DFT results

TaNbW₂Se₈ in P3m1, neutral W vacancy (site 1 of 2), 36-atom supercell
functional: r2SCAN+rVV10
avg. 1NN radial relaxation around the defect (+ outward, − inward): 0.060 Å
largest atomic shift in the host crystal: 0.131 Å